DFT results

Compound  System  Method  Remark  Net Co growth per cycle (100 °C) [atoms/nm²]  Net Si growth per cycle (100 °C) [atoms/nm²]
thermal ALD of CoSi on the cobalt/silicon-terminated (100) face of CoSi with (TMEDA)CoCl2 in the first half-cycle and SiH2I2 in the second  doses: 10 Pa for 2 s then 100 Pa for 10 s, with 5 s purges, tmeda: tetramethylethylenediamine  a mean-field microkinetic model on rev-vdW-DF2 (worse than guessing on published processes)  this model missed its lab check; growth from the precursor alone may be false; the precursor already loosens a ligand as it lands; the model has no sink for the precursor's carbon, so any that stays limits growth; some by-products' volatility is assumed; whether it grows is reversed if a metal atom can join or leave the film with one halogen; no growth of CoSi; that may be false, as this functional puts deposition too far uphill  0.017  0.033
CoSi2 deposition by thermal ALD with successive exposures of silicon-terminated CoSi2(111) to Co(C5H7O2)3, Si2Cl6 and H2  doses: 10 Pa for 2 s then 100 Pa for 10 s then 100 Pa for 10 s, with 5 s purges, acac: acetylacetonate  a mean-field microkinetic model on r²SCAN+rVV10//rev-vdW-DF2 (worse than guessing on published processes)  this model missed its lab check; growth from the precursor alone may be false; the model has no sink for the precursor's carbon, so any that stays limits growth; no growth of CoSi2, with solid SiO2 favoured; that may be false, as this functional puts deposition too far uphill  0.00  0.00